Compound; Symmetry; Method; E_f [eV per atom]
Ba4PdP2; I-42d; r2SCAN+rVV10; -1.06
Fe3Rh; Fm-3m; revTPSS; -0.01